Computed values

2H-SnS2 (P-3m1), Cd substituting for Sn, 1 in 9 | HSE06 (remark: doubtful: it includes the strain energy of another functional's geometry) | energy of substitution 3.0 eV
hexagonal LiO (No. 194), Cu(Li) (site 2 of 2), 6.25% Cu doping | r2SCAN+rVV10 | maximum site-projected spin moment 0.184 μB